Computed values

According to r2SCAN with HSE06 band edges, an arsenic-on-oxygen substitution in monoclinic ordered Hf₀.₅Zr₀.₅O₂ (P2₁) (ordered alloy, Wyckoff position 2a, neighbors: 2 Zr + 1 Hf + 1 O, mean distance 2.21 Å) (remark: the host's gap may be too narrow; this method missed its lab check) has a transition level above valence band (+3/+1) of 2.56 eV and a transition level below conduction band (+3/+1) of 3.14 eV. According to B2GP-PLYP-D3(BJ)//ωB97X-D3(BJ), the gas-phase dissociation Mo(tBu)F5 → MoF5 + tBu (remark: not checked against measurements) has a bond dissociation energy at 0 K of 1.08 eV. At the PBE0-D3(BJ) on r2SCAN+rVV10 geometries level, one He atom in amorphous Ga2O3 (at one cell's bottleneck, in a ring of 5 Ga and 5 O atoms, centred 1.43 Å from the nearest atom of the undisturbed glass, closest contact He to O 2.12 Å) (remark: not checked against measurements; a learned potential made the glass; bonds of the glass change) shows a barrier to permeation (highest point of the easiest path through the glass, relative to the free gas) of 1.48 eV and a barrier to diffusion (highest point of the easiest path through the glass, relative to the lowest site) of 1.47 eV. According to r2SCAN+rVV10, an m-HfO₂ (010) slab in vacuum (P21/c, 6 cation layers) (exchange of one O for 2 F on both faces, 2 per face per 26 Å² cell) (remark: not checked against measurements) has a change from the bulk in the spacing between cation layers 1 and 2 (counted from the surface, mean of both faces) of 0.6 %, a change from the bulk in the spacing between cation layers 2 and 3 (counted from the surface, mean of both faces) of 0.1 % and a change from the bulk in the spacing between cation layers 3 and 4 (counted from the surface, mean of both faces) of 0.0 %.